Calculated properties

hybrid DFT (HSE06) gives ordered Sn0.75Ge0.25 (C2/m, monoclinic) a calculated Eg of 0.00 eV.

DSH gives Ca3Cd2Cu2As4 (P-3m1, trigonal) a calculated smallest direct gap of 0.974 eV.

DFT-PBEsol predicts that BaTl2S2Se2 (Cccm, orthorhombic) has a transverse wave speed cT in a polycrystalline solid of 1.546 km/s and a θD from elastic constants of 165.7 K.

DFT-PBEsol predicts that Si5CGe4 (R3m, rhombohedral) (-3% [0001] uniaxial strain, lateral dimensions fixed) has a density of states within about 0.2 eV of the Fermi energy of 0.098 states/eV per atom, a strain energy of 11.59 meV atom⁻¹ and a uniaxial stress σ (positive in tension) of -6.623 GPa.